DFT results

crystal; space group; theory; elastic shear modulus [GPa]; elastic modulus [GPa]
MnAlSi; P4/nmm, No. 129; r2SCAN meta-GGA; 81; 203
defect chalcopyrite ZnGa2Te4; -; r2SCAN+rVV10; 23; 58
Ti3CrCo4Si4; Pm, No. 6; r2SCAN meta-GGA; 115; 282
Ti7B10C2; R-3m; r2SCAN meta-GGA; 250.1; 568
FeAl2VO6; R3, No. 146; r2SCAN+U; 105; 274
LuMnSi; Pnma; r2SCAN meta-GGA; 67; 162
Cr5Nb2W2O18; P-421m, No. 113; r2SCAN+U; 112; 290
MgSc2O4; Cmc21; r2SCAN meta-GGA; 88; 226
Y2Fe4SnGe3; Amm2, No. 38; r2SCAN meta-GGA; 47; 122
Co6Pd3C; Fmmm, No. 69; r2SCAN meta-GGA; 50; 137
ScV2O6; Cm, No. 8; r2SCAN+U+rVV10; 31; 78
Ba3Si(BF4)4F6; P1, No. 1; r2SCAN meta-GGA; 16; 43
ScZrMn3Ga; P63mc, No. 186; r2SCAN meta-GGA; 71; 167
ZnTi4N3; P63/mmc, No. 194; r2SCAN meta-GGA; 124.9; 310
BeAlMoO4; Pnma, No. 62; r2SCAN+U; 120; 304
ZrFe2Co2Al8; P4/nmm; r2SCAN meta-GGA; 98; 237
Mn4Ni3Cu8Al; P4/mmm, No. 123; r2SCAN meta-GGA; 63; 165
YMn2AlC; Cmcm, No. 63; DFT (PBEsol); 67; 172
MgGaNOF6; Ima2; r2SCAN meta-GGA; 34; 82
ZnInSbTe; R3m, No. 160; r2SCAN+rVV10; 21; 54
CdMn2UO6; R3, No. 146; r2SCAN+U; 42; 115
CdGaAsS; R3m; r2SCAN meta-GGA; 31; 80
ScFeAsTe; P3m1, No. 156; r2SCAN meta-GGA; 24; 65
V3CoNi2Si3; P21/c; r2SCAN meta-GGA; 100; 252